{"formula": "ordered In0.25Al0.75As", "sg": "P-43m", "case": "Al-site Fe, atomically ordered alloy", "xc": "r2SCAN", "unpaired electrons (charge 0)": 5, "unpaired electrons (charge -1)": 4, "local moment on the Fe atom (charge 0, in its PAW sphere) [μB]": 3.63, "local moment on the Fe atom (charge -1, in its PAW sphere) [μB]": 3.31}
{"formula": "ordered Ga0.5Al0.5Sb", "sg": "P-4m2", "case": "Al-site Fe, atomically ordered alloy", "xc": "r2SCAN+rVV10", "unpaired electrons (charge 0)": 5, "unpaired electrons (charge -1)": 4, "local moment on the Fe atom (charge 0, in its PAW sphere) [μB]": 3.47, "local moment on the Fe atom (charge -1, in its PAW sphere) [μB]": 3.22}
{"formula": "ordered Hf0.5Zr0.5O2", "sg": "Cmmm", "case": "Hf-site Cd", "xc": "r2SCAN", "unpaired electrons (charge -1)": 1, "unpaired electrons (charge -2)": 0.0}
{"formula": "Al2MgO4 spinel", "case": "interstitial P", "xc": "r2SCAN", "remark": "the spin is unsure; a lower state may be missing; the guest may have taken a host atom's site", "unpaired electrons (charge +5)": 0.0, "unpaired electrons (charge -3)": 0.0}
{"formula": "zircon-type ZrSiO4", "case": "interstitial Mo", "xc": "r2SCAN", "remark": "the spin is unsure; a lower state may be missing", "unpaired electrons (charge -2)": 0.0, "local moment on the Mo atom (charge +5, in its PAW sphere) [μB]": 0.80, "local moment on the Mo atom (charge +3, in its PAW sphere) [μB]": 2.30, "local moment on the Mo atom (charge +2, in its PAW sphere) [μB]": 1.67, "local moment on the Mo atom (charge +1, in its PAW sphere) [μB]": 0.92}
{"formula": "ordered inverse spinel SnZn2O4", "sg": "P4122", "case": "Zn-site Mo, site 4a, first coordination shell 6 × O, average site–O distance 2.13 Å", "xc": "r2SCAN", "remark": "a lower state may be missing; the spin is unsure", "unpaired electrons (charge +4)": 0.0, "unpaired electrons (charge +3)": 1, "unpaired electrons (charge +2)": 2, "unpaired electrons (charge +1)": 3, "local moment on the Mo atom (charge +3, in its PAW sphere) [μB]": 0.86, "local moment on the Mo atom (charge +2, in its PAW sphere) [μB]": 1.70}